Calculated properties

* SiO2 on Si(110), O atom (bonded to 2 Si at 1.62 Å with an angle of 127°; 2.2 Å from the defect's centre; 5.3 Å into the amorphous SiO2 from the interface) at a Si dangling bond (backed by three O) with added Cl (charge 0; 4.6 Å into the amorphous SiO2 from the interface) in a stack: HSE06 ΔSCF (remark: atoms' shifts narrowly missed their lab check; one small model of the interface) core-level shift (CLS) of O 1s from its mean binding energy inside the pristine (defect-free) amorphous SiO$_{2}$ 0.02 eV
* fluorinated m-HfO$_{2}$($\bar{1}$11) with 18.3 F/nm², ligand transfer F* + CH3COOH → CH3COO* + HF, which hands CH3COO to a top Hf atom (originally bonded to 5 F and 3 O), 1.31 nm² surface cell: ωB97M-V//r2SCAN+rVV10 (remark: not checked against measurements; other bonds change too; the starting site has a lower form; the surface is metastable, as it has a lower form) ΔE from separated reactants to adsorbed products, prior to desorption -0.65 eV